Simulation summary

Task: estimate the optB88-vdW//rev-vdW-DF2 result for H2O on the (110) surface of molybdenum precovered with 1.8 CH2CHCHCH2 species per nm² (simulation cell of 1.12 nm² in the surface plane) (remark: the same calculation in rev-vdW-DF2 missed its lab check on clean surfaces; the layer has a lower arrangement that the search missed).
Answer: adsorption energy (negative if bound) -0.59 eV and change in adsorption energy from the clean surface (positive if weaker) 0.09 eV

Q: What does optB88-vdW//rev-vdW-DF2 give for CH3CH2I adsorbed on Rh(111) with an Cl precoverage of 6.0 nm⁻² (simulation cell of 1.01 nm² in the surface plane) (remark: the same calculation in rev-vdW-DF2 missed its lab check on clean surfaces)?
A: The adsorption energy (negative if bound) is -1.12 eV and the change in adsorption energy from the clean surface (positive if weaker) is 0.20 eV.

Task: estimate the rev-vdW-DF2 result for cyclo[C(CO)CHCHCHCH] adsorbed on Ir(100) (remark: this method missed its lab check).
Answer: adsorption energy (negative if bound) -4.08 eV and formation energy (against H2O(g), CH4(g) and H2(g)) 5.09 eV

Q: What does vdW-DF2 give for SiH2Cl2/Ru(10-10), clean surface (molecular adsorbate, areal density 1.09 nm⁻²) (remark: the same calculation in r2SCAN+rVV10 missed its lab check; at best metastable, as a reacted form is lower in r2SCAN+rVV10)?
A: The adsorption energy (negative if bound) is -0.54 eV.

Task: estimate the HSE06-D3//r²SCAN+rVV10 result for AsH3 adsorbed on a bare GaN(10-10) slab (molecular adsorbate, areal density 1.01 nm⁻²) (remark: not checked against measurements).
Answer: adsorption energy (negative if bound) -1.01 eV

Q: What does r²SCAN+rVV10//rev-vdW-DF2 give for HI(ads) on (Al,Ni)-terminated NiAl(110) with I preadsorbed at 7.5 nm⁻² (simulation cell of 0.94 nm² in the surface plane) (remark: the same calculation in rev-vdW-DF2 missed its lab check on clean surfaces)?
A: The adsorption energy (negative if bound) is -0.34 eV.

Q: What does rev-vdW-DF2 give for a SiF3N(CH3)2 surface species on NiSi(010) with Ni and Si in the outermost layer (axis lengths b < a < c) (remark: this method missed its lab check)?
A: The adsorption energy (negative if bound) is -0.56 eV and the formation energy (against CH4(g), NH3(g), SiH4(g), HF(g) and H2(g)) is -3.13 eV.

Q: What does optB88-vdW//rev-vdW-DF2 give for an atom of chlorine bound to the silicon-terminated (111) face of CoSi2 already covered with 10.8 hydrogen atoms per square nanometer (simulation cell of 1.12 nm² in the surface plane) (remark: the same calculation in rev-vdW-DF2 missed its lab check on clean surfaces)?
A: The adsorption energy (negative if bound) is -3.58 eV and the change in adsorption energy from the clean surface (positive if weaker) is -0.42 eV.

Q: What does r²SCAN+rVV10//rev-vdW-DF2 give for Si2Cl6* on TaSi2(10-12) (Si-terminated) with 7.9 Cl per nm² pre-adsorbed (simulation cell of 1.53 nm² in the surface plane) (remark: the same calculation in rev-vdW-DF2 missed its lab check on clean surfaces; the surface itself rearranges; the layer rearranges into a lower form than its reference; an adsorbed state may be short-lived; may include a further rebuilding of the surface)?
A: The adsorption energy (negative if bound) is -0.43 eV and the change in adsorption energy from the clean surface (positive if weaker) is 0.11 eV.